1. the reaction N2H4* → NH2NH* + H* on Mo(321) precovered with 3.0 (CH3)3CN per nm², 1.67 nm² cell: rev-vdW-DF2 (remark: this method missed its lab check on clean surfaces' barriers; the layer has a lower arrangement that the search missed; the search may have missed a lower arrangement of the layer; any barrier to entering the layer is left out) TS energy vs. gas-phase reactant -1.04 eV
2. α-Al<sub>2</sub>O<sub>3</sub>, (La<sub>Al</sub> + V<sub>O</sub>) complex, spin-polarized, total moment 0 μB at charge state +2 and 1 μB at charge state +1, not the lowest-energy structure but a metastable one at charge state +1: DFT-HSE06 (remark: such energies were too low in their lab check) vertical emission energy for recombination of a conduction band electron with the defect in charge state +2 2.31 eV, vertical optical ionization energy, electron to the conduction band, initial charge state +1 5.21 eV, vertical emission energy for radiative hole capture at charge state +1 2.91 eV, vertical photoionization energy for hole emission from charge state +2 5.81 eV
3. C-type Sc<sub>2</sub>O<sub>3</sub>, point defect Sr<sub>Sc</sub>, substitutional site 8a, coordination number 6 with O ligands, mean bond length at the site 2.12 Å: r2SCAN with HSE06 band edges + a polaron self-interaction correction (remark: a lower state may be missing; a charge may not be stable; such peaks were too low in GaN; this method missed its lab check on levels) peak emission energy E<sub>em</sub> for electron capture at charge 0 (if radiative) 3.52 eV
4. La-substituted polar orthorhombic HfO<sub>2</sub> with La on 6.25% of cation sites and 1.56% of the O sites vacant to compensate it, (111) film, 0% biaxial strain, one Hf<sub>30</sub>La<sub>2</sub>O<sub>63</sub> SQS, lowest-barrier unconstrained switching path found, 32 f.u.: r2SCAN+rVV10 (remark: not checked against measurements; the saddle is unconfirmed) barrier height for polarization switching 35.5 meV per formula unit
5. an N dangling bond (backed by three Ga) with S in place of the N near the interface of Al2O3 on GaN(0001), 1.2 Å into the GaN from interface 2, the N face, (000-1), of GaN against Al2O3: HISS (remark: one site in one model; shallow levels aren't counted) charge state with the lowest formation energy at every Fermi level in the GaN gap 0.00 e
6. hydroxylated bixbyite Y<sub>2</sub>O<sub>3</sub>(111) surface with 3.1 bridging OH groups per nm², Cl atom (bonded to 3 Y of the surface) of reacted SiMe3Cl (split into C3H9Si (on O) and Cl (on Y)), surface coverage 0.52 nm⁻²: r2SCAN+rVV10 (remark: other products may be lower) closest Cl–Y contact distance to the surface 2.95 Å, maximum bond length r<sub>max</sub>(Cl–Y_surf) 2.99 Å, vertical position with respect to the top non-H surface atom prior to adsorption 0.4 Å
7. 4H-polytype SiC(0001) with every topmost Si atom bearing one OH, ordered monolayer of the aminosilane C16H37NSi (O-H* + R-SiMe2(NMe2) → O-SiMe2R* + HNMe2, R = dodecyl), 2.44 molecules/nm², 1 per cell: rev-vdW-DF2 (remark: this kind of calculation missed its lab check; on the hexagonally stacked one of this polytype's two terraces; such changes were mostly too negative; the uncoated slab has two close forms, which differ in work function) WF shift vs. uncoated substrate (flat-band vacuum-level step) -0.19 eV
8. polar orthorhombic (Pca21) ZrO<sub>2</sub> with Al on 6.25% of the cation sites and compensating vacancies on 1.56% of the O sites, with the dopants filling adjacent cation planes in turn, normal to the polar phase's b axis, unstressed, Zr<sub>30</sub>Al<sub>2</sub>O<sub>63</sub> simulation cell, uniform polarization switching through a tetragonal intermediate structure: DFT-r2SCAN (remark: the same calculation in r2SCAN+rVV10 missed its lab check; real films switch at far lower fields) intrinsic coercive field for forward switching, from the steepest slope of the energy path 4.9 MV/cm, intrinsic coercive field from the maximum slope of the switching path, backward 7.5 MV/cm
9. diffusion of the Ni vacancy along the coincidence interface of NiAl(110) with O-terminated α-quartz SiO2(0001), 15:8 surface unit cells, twist angle 30°, in-plane strain in SiO<sub>2</sub> of 2.9% and 0.8%: RPBE (remark: the same calculation in r2SCAN missed its lab check; an idealized interface) barrier height for diffusive migration along [001] 1.44 eV, barrier height for diffusive migration along [1-10] 1.97 eV, minimum migration barrier over directions, relative to the bulk value -0.94 eV, migration barrier in the easiest direction minus the bulk's, plus the segregation energy -1.99 eV
10. a Si dangling bond (backed by three C) near the interface of SiO2 on the polar faces of 4H-SiC (model 3), 0.6 Å into the 4H-SiC from interface 1, the Si face, (0001), of 4H-SiC against SiO2, total charge 0, reaction: Si• + HF → Si-F + H: DFT-HSE06 (remark: one path at one site in one model; the released atom ends up bonded, not free; not checked against measurements) forward energy barrier 1.19 eV, reverse barrier 3.76 eV, total-energy change from initial to final state -2.57 eV
11. bare Co(0001), surface Co atom (bonded to 9 Co, and to C of the adsorbate; 0.1 Å above the adsorbate-free surface's top heavy atom; one of 3 alike) beside reacted CF2 (split into CF (on Co) and F (on Co)), coverage 1.19 per nm²: RPBE ΔSCF on r2SCAN+rVV10 geometries (remark: its lab check passed, but had no case like this; its calibration, in a metal, may not carry over; other products may be lower; about the mean of a spin-split line) binding energy of the Co 2p3/2 photoemission line (zero at the Fermi level, calibrated using one measured line) 778.26 eV
12. monoclinic Ga<sub>2</sub>O<sub>3</sub>, point defect Au<sub>Ga</sub>, Ga site surrounded by 6 O atoms averaging 2.00 Å away, m<sub>tot</sub>(q = +1) = 1 μB, m<sub>tot</sub>(q = 0) = 0 μB: HISS + one-dimensional multiphonon theory with HSE06 coupling (remark: the host also self-traps holes; depends on where the coupling is taken; such values missed their lab check badly, and real capture can be far faster) hole-capture cross section of the 0 charge state at 300 K, direct multiphonon process 9.8e-19 cm²
13. wurtzite GaN in P6<sub>3</sub>mc, no. 186, (Al<sub>Ga</sub> + Fe<sub>Ga</sub>) complex, net magnetization 5 μB (q = 0), 4 μB (q = -1): DD-r2SCAN mass-weighted lattice relaxation ΔQ between the 0 and -1 charge states 0.92 amu^½ Å, max. atomic displacement, 0/-1 0.09 Å
14. normal spinel MgAl<sub>2</sub>O<sub>4</sub>, point defect W<sub>i</sub>: DD-RSH-CAM (remark: a lower state may be missing; a further charge may be stable; this method missed its lab check) lower limit of the stable charge states -3 e
15. zinc blende AlAs, point defect Ni<sub>Al</sub>, lowest-energy configuration for each charge state: DFT-HSE06 (remark: not checked against measurements) lowest principal elastic dipole moment at charge -2 and E<sub>F</sub> = E<sub>v</sub> (positive sign: defect expands the lattice) -2.1 eV, median eigenvalue of P<sub>ij</sub> for q = -2 and E<sub>F</sub> = E<sub>v</sub> (positive = lattice expansion) 0.0 eV, largest principal value of the elastic dipole tensor in charge state -2 with the Fermi level at the VBM (positive for lattice expansion) 0.0 eV
16. CaSi in Cmcm, no. 63, chemical (antisite) disorder, LRO parameter 0.75, ordered = 1, random = 0: LDA on PBEsol geometries (remark: the lattice partly rebuilt itself on relaxing; a cell changed shape, which a film might not allow) Fermi-level DOS per atom 0.39 states/(eV atom), energy per atom relative to the perfect crystal 0.204 eV/atom